Calculated properties

* MgWPt2 (No. 123), neutral Pt antisite on the Mg site (Pt_Mg), 32-atom supercell: DFT-HSE06 density of states N(E) averaged over approximately EF ± 0.4 eV 0.365 states/eV per atom
* VMnIr2 (No. 123), Rh atom occupying an Ir lattice site (Rh_Ir), substitution level 1/16: DFT-r2SCAN (remark: doubtful) density of states N(E) averaged over approximately EF ± 0.4 eV 0.826 states/eV per atom, spin polarisation in the vicinity of the Fermi level -35.12 %, cell spin magnetic moment 15.22 μ_B, highest spin moment of any atom 3.264 μ_B
* WRh3 (No. 194), Ru atom occupying a W lattice site (Ru_W), substitution level 1/6: DFT-r2SCAN density of states N(E) averaged over approximately EF ± 0.4 eV 0.857 states/eV per atom
* TiTa6W5 (No. 71): HISS density of states N(E) averaged over approximately EF ± 0.4 eV 0.655 states/eV per atom